DFT results

We ran DD-RSH-CAM on interstitial Ti in MgZn7Se8 (F-43m) (an ordered alloy) (remark: a lower state may be missing; this method missed its lab check on levels) and found that its zero-phonon line energy E_ZPL for capture of a hole by the defect with charge +1 is 2.22 eV, its dFC (hole capture, initial charge state +1) is 0.28 eV, its average phonon energy for hole capture in charge state +1 is 27 meV, its lower bound on the Huang–Rhys factor S for hole capture in charge state +1 is 10.5, its classical barrier for nonradiative hole capture in charge state +1 is 3.34 eV and its PL peak position for radiative hole capture by the +1 charge state is 1.94 eV. When Re on Ce's site in ceria (CeO2) (Fm-3m) is calculated with DD-RSH-CAM, the zero-phonon line energy E_ZPL for capture of a hole by the defect with charge +2 is 2.70 eV, the dFC (hole capture, initial charge state +2) is 1.09 eV, the average phonon energy for hole capture in charge state +2 is 80 meV, the classical barrier for nonradiative hole capture in charge state +2 is 0.60 eV, the PL peak position for radiative hole capture by the +2 charge state is 1.61 eV and the PL FWHM (300 K, hole capture, initial charge +2) is 0.73 eV. We ran r²SCAN with HSE06 band edges on interstitial Ag in Zn2SnO4 (P4122) (remark: a lower state may be missing) and found that its ZPL (e⁻ capture at q = +2) is 2.13 eV, its relaxation energy E_rel (electron capture, initial charge +2) is 0.81 eV and its emission FWHM at 300 K for electron capture in charge state +2 is 0.57 eV. We ran r²SCAN with HSE06 band edges on a substitutional Pt impurity at the Zr site in ordered Hf0.5Zr0.5O2 (P-1) (ordered alloy) and found that its ZPL (e⁻ capture at q = -1) is 2.86 eV, its relaxation energy E_rel (electron capture, initial charge -1) is 2.59 eV, its mean phonon energy Eph for capture of an electron by the -1 charge state is 30 meV and its classical electron capture barrier for charge state -1 is 0.01 eV. When an interstitial Mn atom in lead zirconate titanate 50/50 (R3m) is calculated with DD-RSH-CAM (remark: a lower state may be missing; this method missed its lab check on levels), the zero-phonon line energy E_ZPL for capture of a hole by the defect with charge +2 is 2.41 eV, the dFC (hole capture, initial charge state +2) is 1.62 eV, the average phonon energy for hole capture in charge state +2 is 57 meV, the lower bound on the Huang–Rhys factor S for hole capture in charge state +2 is 28.3 and the classical barrier for nonradiative hole capture in charge state +2 is 0.10 eV. We ran HSE06 on an interstitial Ru atom in ordered Ga0.75Al0.25P (P-43m) (ordered alloy) (remark: a lower state may be missing; this method missed its lab check on levels) and found that its ZPL (e⁻ capture at q = +1) is 1.21 eV, its relaxation energy E_rel (electron capture, initial charge +1) is 0.20 eV, its mean phonon energy Eph for capture of an electron by the +1 charge state is 31 meV, its lower limit of the Huang-Rhys parameter for electron capture at q = +1 is 6.6, its classical electron capture barrier for charge state +1 is 1.26 eV and its emission maximum assuming radiative electron capture by a center of charge +1 is 1.01 eV. When Pd on B's site in BN (F-43m) is calculated with HSE06, the zero-phonon line energy E_ZPL for capture of a hole by the defect with charge -1 is 3.25 eV, the dFC (hole capture, initial charge state -1) is 0.48 eV, the average phonon energy for hole capture in charge state -1 is 122 meV, the lower bound on the Huang–Rhys factor S for hole capture in charge state -1 is 3.9, the classical barrier for nonradiative hole capture in charge state -1 is 4.02 eV and the PL peak position for radiative hole capture by the -1 charge state is 2.77 eV. We ran HSE06 on a substitutional Pd impurity at the As site in monoclinic arsenic(III) selenide (occupying 4e with 3 Se neighbours at an average 2.42 Å) and found that its zero-phonon line energy E_ZPL for capture of a hole by the defect with charge -1 is 1.02 eV, its dFC (hole capture, initial charge state -1) is 0.41 eV, its average phonon energy for hole capture in charge state -1 is 16 meV, its lower bound on the Huang–Rhys factor S for hole capture in charge state -1 is 26.2, its classical barrier for nonradiative hole capture in charge state -1 is 0.23 eV and its PL peak position for radiative hole capture by the -1 charge state is 0.61 eV. We ran r²SCAN+rVV10 with HSE06 band edges on an interstitial Zn atom in antimonselite (antimony(III) selenide) (remark: a lower state may be missing) and found that its ZPL (e⁻ capture at q = +1) is 0.93 eV and its relaxation energy E_rel (electron capture, initial charge +1) is 0.69 eV. When a substitutional Re impurity at the Be site in wurtzite beryllia is calculated with HSE06, the zero-phonon line energy E_ZPL for capture of a hole by the defect with charge 0 is 5.33 eV, the dFC (hole capture, initial charge state 0) is 1.23 eV, the average phonon energy for hole capture in charge state 0 is 101 meV, the lower bound on the Huang–Rhys factor S for hole capture in charge state 0 is 12.1, the classical barrier for nonradiative hole capture in charge state 0 is 3.43 eV and the PL peak position for radiative hole capture by the 0 charge state is 4.10 eV. We ran DD-RSH-CAM on Fe on Nb's site in B-Nb2O5 (C2/c) (remark: a charge may not be stable; this method missed its lab check on levels) and found that its ZPL (e⁻ capture at q = -1) is 2.80 eV, its relaxation energy E_rel (electron capture, initial charge -1) is 1.77 eV, its mean phonon energy Eph for capture of an electron by the -1 charge state is 50 meV, its lower limit of the Huang-Rhys parameter for electron capture at q = -1 is 35.4, its classical electron capture barrier for charge state -1 is 0.15 eV and its emission maximum assuming radiative electron capture by a center of charge -1 is 1.03 eV. We ran HSE06 on a substitutional Na impurity at the Ge site in ordered Ge0.25Si0.75 (P-4m2) (ordered alloy) (remark: this method missed its lab check on levels) and found that its ZPL (e⁻ capture at q = +1) is 0.71 eV, its relaxation energy E_rel (electron capture, initial charge +1) is 0.17 eV, its mean phonon energy Eph for capture of an electron by the +1 charge state is 23 meV, its lower limit of the Huang-Rhys parameter for electron capture at q = +1 is 7.3, its classical electron capture barrier for charge state +1 is 0.43 eV and its emission maximum assuming radiative electron capture by a center of charge +1 is 0.54 eV. We ran DD-RSH-CAM on a substitutional Ir impurity at the Al site in ordered In0.5Al0.5P (P-4m2) (remark: a lower state may be missing) and found that its zero-phonon line energy E_ZPL for capture of a hole by the defect with charge -1 is 1.32 eV, its dFC (hole capture, initial charge state -1) is 0.20 eV, its average phonon energy for hole capture in charge state -1 is 37 meV, its lower bound on the Huang–Rhys factor S for hole capture in charge state -1 is 5.5, its classical barrier for nonradiative hole capture in charge state -1 is 1.55 eV and its PL peak position for radiative hole capture by the -1 charge state is 1.12 eV. We ran HSE06 on a substitutional Cu impurity at the Mg site in ordered Mg0.25Zn0.75Se (P-43m) (ordered alloy) (remark: this method missed its lab check on levels) and found that its ZPL (e⁻ capture at q = 0) is 1.76 eV, its relaxation energy E_rel (electron capture, initial charge 0) is 0.25 eV, its mean phonon energy Eph for capture of an electron by the 0 charge state is 21 meV, its lower limit of the Huang-Rhys parameter for electron capture at q = 0 is 11.8, its classical electron capture barrier for charge state 0 is 2.25 eV and its emission maximum assuming radiative electron capture by a center of charge 0 is 1.51 eV. We ran DD-RSH-CAM on a substitutional Cu impurity at the Si site in zirconium orthosilicate (I4_1/amd) (remark: this method missed its lab check on levels) and found that its ZPL (e⁻ capture at q = -1) is 4.91 eV, its relaxation energy E_rel (electron capture, initial charge -1) is 1.32 eV, its mean phonon energy Eph for capture of an electron by the -1 charge state is 93 meV, its lower limit of the Huang-Rhys parameter for electron capture at q = -1 is 14.1, its classical electron capture barrier for charge state -1 is 2.44 eV and its emission maximum assuming radiative electron capture by a center of charge -1 is 3.59 eV. When a substitutional Au impurity at the Sc site in ordered Sc0.125Al0.875N (Cm) (ordered alloy) is calculated with r²SCAN with HSE06 band edges, the ZPL (e⁻ capture at q = 0) is 2.89 eV, the relaxation energy E_rel (electron capture, initial charge 0) is 0.49 eV, the mean phonon energy Eph for capture of an electron by the 0 charge state is 81 meV, the classical electron capture barrier for charge state 0 is 2.96 eV and the emission FWHM at 300 K for electron capture in charge state 0 is 0.49 eV.